Calculated properties

Mg2Ge3O8 (space group P4332) by G₀W₀@r2SCAN → hole Fermi-surface complexity factor from one-shot GW 0.8, single-shot GW effective mass of holes in the lightest direction 17.34 m_e, hole mass m$_h$ at the G_0W_0 level (max. over directions) 17.34 m_e, assured Fermi surface complexity factor for holes from G0W0 0.8, assured hole DOS mass m$_{dh}$ from single-shot GW 12.54 m_e
SrRu$_2$O$_6$(10-11) surface (space group P-31m) by DFT-r2SCAN → surface energy γ 0.87 J m⁻²
zinc-blende magnesium selenide, temperature: 300 by Boltzmann equation in PET-MAD, on a structure that the potential relaxed and DFT didn't → proportion of lattice thermal conductivity due to interband phonon tunnelling at 300 K (Boltzmann transport, machine-learned interatomic potential) 1.00 %, fraction of the scattering of heat-carrying phonons arising from four-phonon (4ph) processes at 300 K in a Boltzmann transport calculation with a machine learning interatomic potential (MLIP) 15.4 %, phonon mean free path at 50% cumulative lattice thermal conductivity at 300 K (BTE, machine-learning potential) 81.5 nm, phonon thermal conductivity along a at 300 K from the BTE with MLIP force constants 24.65 W/(m·K), lattice thermal conductivity κ$_b$ at 300 K from BTE calculations with an ML potential 24.65 W/(m·K), c-axis lattice thermal conductivity at 300 K from the Boltzmann transport equation with a machine-learned potential 24.65 W/(m·K)
Ca2Zn (space group I4/mmm) by vdW-DF3-opt2 → volume 29.0 A^3/atom
ZrTiAs (space group I4/mmm) by DFT-r2SCAN → formation energy from the elements -1.10 eV atom⁻¹
Zr$_2$Ni(110) surface (space group I4/mmm) by DFT-r2SCAN → E$_{vac}$ − E$_F$ 3.67 eV
MgZnSi$_2$P$_4$ (space group I-4) by Boltzmann equation in r2SCAN → coherence fraction κ$_C$/(κ$_P$ + κ$_C$) at 300 K from r2SCAN BTE calculations 0.57 %, ratio of maximum to minimum directional lattice thermal conductivity at 300 K from the Boltzmann transport equation with the r2SCAN functional 1.01, lowest directional κ$_L$ at 300 K (r2SCAN, phonon BTE) 19.36 W/(m·K), average relative linewidth ⟨Γ/ω⟩ at 300 K from the r2SCAN phonon Boltzmann equation 0.70 %, average lattice thermal conductivity at 300 K (r2SCAN) 19.4 W/(m·K)
Heusler Rh$_2$MnGe by DFT-r2SCAN → volume 13.8 A^3/atom
InGa2N3 (space group Cmc21) by AMSET without the carriers' screening of phonons (r2SCAN's bands fitted to HSE06's, with spin-orbit coupling) → POP share of the total electron scattering rate at 900 K (pure crystal) 96 %, AMSET peak σS² along the most favourable axis divided by σS² along the least favourable axis at equal n-type doping and 900 K 1.1, maximum n-type power factor along the best axis at 900 K (AMSET) 5.5 μW/(cm K²), AMSET n-type conductivity at 900 K for n = 10¹⁹ cm⁻³ 110 S/cm, AMSET-calculated mobility at 900 K for an electron concentration of 10¹⁹ cm⁻³ 69 cm²/(V s)
Sc$_4$TeS$_2$ (space group Cmcm) by r2SCAN+rVV10 → ω$_p$,mid/ω$_p$,max (principal values) 0.71, fraction of incident solar radiation absorbed by a flat surface 45 %, T$_{vis}$ (daylight, 10 nm thick film) 37 %, LSPR quality factor −ε′/ε″ (λ = 633 nm) 0.27, reflectance (633 nm) 55 %, reflectivity difference ΔR between polarisations at λ = 633 nm 4 points
Cu$_3$V$_4$O$_{12}$ (space group Im-3) by r2SCAN, for the best-conducting or the mean polarisation (remark: above a zero of ε1 at 0.88 eV that is too damped to count) → first plasmon energy E$_p$ (best-conducting or mean polarisation) 11.73 eV
Ca2IrO3 (space group Immm) by r2SCAN, with independent particles → Im(ñ) of the film at 193 nm 0.78, real part of the film's complex refractive index at 193 nm 2.27, absorber thickness for OD = 3 at λ = 193 nm 133 nm
Mn$_3$Ga$_2$Al (space group P4/mmm) by phonons alone in PBEsol, with the spins held in order, at 300 K (remark: relaxed again to a c axis 7% shorter than its try's) → phonon contribution to the electrical resistivity at 300 K 18.95 micro-ohm cm, electronic mean free path ℓ (300 K, phonon scattering only) 9.1 nm
Rb6Mn3Cl14 (space group P3) by Boltzmann equation in r2SCAN+U → mean relative phonon linewidth at 300 K (BTE, r2SCAN+U) 10.8 %
PuSb (plutonium antimonide) (space group P4/mmm) by DFT-r2SCAN → hyperbolic bandwidth 0.16 eV, chroma 1, perceptual lightness L* 74, redness (a*) 1, b* 0.0, lowest plasma energy ħω_p over all polarisations 1.21 eV
delafossite copper(I) aluminate (space group R-3m) by PBEsol, with HSE06's band energies → μ(m*$_{DOS}$/m$_0$)^(3/2) for electrons 110 cm²/(V s), electron mobility along [001] (tetragonal) or [0001] (trigonal or hexagonal) 240 cm²/(V s)
SrZn3O4 (space group Cm) by DFT-r2SCAN → formation energy from the elements -1.87 eV atom⁻¹
Zr$_3$SnO$_8$ (space group P-43m) by G₀W₀@r2SCAN → hole Fermi-surface complexity factor from one-shot GW 10.0, single-shot GW effective mass of holes in the lightest direction 3.80 m_e, hole mass m$_h$ at the G_0W_0 level (max. over directions) 3.80 m_e, assured Fermi surface complexity factor for holes from G0W0 10.0, assured hole DOS mass m$_{dh}$ from single-shot GW 13.56 m_e
In2GeTe (space group I-42d) by Boltzmann equation in r2SCAN+rVV10 → coherence fraction κ$_C$/(κ$_P$ + κ$_C$) at 300 K from r2SCAN BTE calculations 1.84 %, ratio of maximum to minimum directional lattice thermal conductivity at 300 K from the Boltzmann transport equation with the r2SCAN functional 1.15, lowest directional κ$_L$ at 300 K (r2SCAN, phonon BTE) 4.88 W/(m·K), average relative linewidth ⟨Γ/ω⟩ at 300 K from the r2SCAN phonon Boltzmann equation 1.04 %, average κ$_{lat}$ (r2SCAN+vdW, 300 K) 5.37 W/(m·K)
CuFeO$_3$ (space group R-3) by r2SCANh → calculated band gap 1.47 eV
PbLa$_2$O$_2$ (space group I4/mmm) by r2SCAN+rVV10 → reflectivity difference ΔR between polarisations at λ = 633 nm 12 points
Mn3Sn(PO4)4 (space group Pm) by r2SCAN+U → magnetic moment per atom 0.00 μB/atom
Cd3BeTe4 (space group P-43m), (210) surface by DFT-r2SCAN → surface energy γ 0.35 J m⁻²
TeSe (space group P1) by DFT-r2SCAN → calculated Kane parameter E$_p$ for the transition across the lowest direct bandgap 2.34 eV
Cr3Si-type Mo$_3$Al by DFT-r2SCAN → formation energy from the elements -0.26 eV atom⁻¹
Y$_8$C$_3$O (space group R-3m) by optB86b-vdW → formation energy from the elements -0.81 eV atom⁻¹
InRuO4 (space group P21/c) by DFT-r2SCAN → formation energy from the elements -1.37 eV atom⁻¹
Fe5Co6Ga (space group Immm) by DFT-r2SCAN → formation energy from the elements -0.23 eV atom⁻¹
Be$_2$SnSiP$_4$ (space group I-4) by DFT-r2SCAN → magnetic moment per atom 0.00 μB/atom
Sc$_{11}$Ni$_4$Al$_9$ (space group Cmmm) by DFT-r2SCAN → shear modulus G 58 GPa, elastic modulus 144 GPa
YGeH (space group Cmcm) by r2SCAN, with independent particles → Im(ñ) of the film at 193 nm 2.18, real part of the film's complex refractive index at 193 nm 1.37
Li$_3$Co$_2$GaO$_6$ (space group C2/m) by r2SCAN+U → mass density 5.11 g/cm³, energy above the lowest-energy combination of other phases 14 meV atom⁻¹